| Compound | Symmetry | Method | Remark | Theoretical electronic band gap [eV] | experimental value |
|---|---|---|---|---|---|
| Ba2Pt4Sb3As | P-4m2 | HSE06 | - | 0.00 | - |
| Sm2YIn3Te6 | C2/m | HSE06 | 4f levels left out | 0.15 | - |
| As2TeI | R-3m, No. 166 | HSE06 | - | 0.20 | - |
| V2SiC | P63/mmc | r²SCAN | - | 0.00 | - |
| Y3Ga5HfO14 | P321 | HSE06 | - | 5.51 | - |
| beta-molybdenum disilicide | P6222, No. 180 | GW (G0W0 from HSE06) | - | 0.36 | - |
| Rb3K(TeO3)2 | P-3m1, No. 164 | HSE06 | - | 4.72 | - |
| Zr5Si2P2 | Cmce, No. 64 | r²SCAN | - | 0.00 | - |
| CaAu2 | Imma, No. 74 | HSE06 | - | 0.00 | - |
| BaCrO4 (barium chromate) | I41/a, No. 88 | HSE06 | - | 4.07 | BaCrO4 (Pnma): band gap = 2.6 eV |
| NaTl2MnCl5 | Cmc21 | r2SCAN+U+rVV10 | - | 3.11 | - |
| Ag2Mn2AlS6 | C2/m, No. 12 | HSE06 | - | 0.00 | - |
| Mg2CdCl6 | C2/m, No. 12 | r2SCAN+rVV10 | - | 4.85 | - |
| Lu2MnO2Se2 | P-4m2 | r²SCAN | - | 2.16 | - |
| Y2ZnAl | P4/mmm | r²SCAN | - | 0.00 | - |
| CuAuSn6 | C2/m, No. 12 | r²SCAN | - | 0.00 | - |
| Na3Ba2SrAs2P | Amm2, No. 38 | HSE06 | - | 1.62 | - |
| Na3Ca2WO6 | C2/m | HSE06 | - | 1.84 | - |
| ErYO2(CN2) | P3m1 | r²SCAN | 4f levels left out | 4.39 | - |
| C7H10N2O2 | P-1 | HSE06 | - | 5.86 | - |
| C18H16CoN6O2S2 | P-1, No. 2 | r2SCAN+rVV10 | - | 1.45 | - |
| CaRuF6 | P312 | HSE06 | - | 2.56 | - |
| wurtzite magnesium telluride | P63mc, No. 186 | GW (G0W0 from r2SCAN) | - | 4.14 | band gap = 3.49 eV (β, wurtzite, direct) |
| GdHoCu2O4 | P-3m1, No. 164 | HSE06 | 4f levels left out | 3.93 | - |
| Y2FePuO8 | Cmmm, No. 65 | HSE06 | - | 2.72 | - |
| Sr2Eu2P2O | I4/mmm, No. 139 | r2SCAN+rVV10 | - | 0.00 | - |
| La4Pt9Al24 | P-1 | r²SCAN | - | 0.00 | - |
| TbRhSi3 | I4mm | r²SCAN | 4f levels left out | 0.00 | - |
| Na2Sn2Ge2O7 | P-3, No. 147 | HSE06 | - | 2.74 | - |
| Ta10Ge6C | P-31m, No. 162 | r²SCAN | - | 0.00 | - |
| CuAgAu4 | C2/m, No. 12 | r²SCAN | - | 0.00 | - |
| C11H23N3OS2 | P-1 | HSE06 | - | 3.99 | - |